Simulation summary

Formula	Case	Functional	Remark	Result
bare Ru(0001) surface	O atom (in CO; bonded to C; one of 2 alike) of the adsorbed product of the step Co(C5H5)(CO)* → Co(C5H5)* + CO* (earlier: CoCp(CO)2 dissociates at its bond to CO), θ = 0.99 nm⁻²	r2SCAN ΔSCF on r2SCAN+rVV10 geometries	its lab check passed, but had no case like this; not fully relaxed in its magnetic state; may be in another magnetic state; the product may have lower forms	O 1s core-electron binding energy (CEBE) from E$_F$ on a scale anchored to one measured line 531.76 eV
2×1-reconstructed (100) face of silicon with each row consisting of identically oriented NH$_2$–Si–Si–H dimers	band of the symmetric N-H stretch of NH2 bonded to Si (3 modes per cell) at the reacting site before the step N-H* + SiMe3(NMe2) → N-SiMe3* + HNMe2, lateral cell size 1.2 nm²	PBEsol	not checked against measurements	per-cell infrared absorption intensity for light polarized normal to the surface 12 km/mol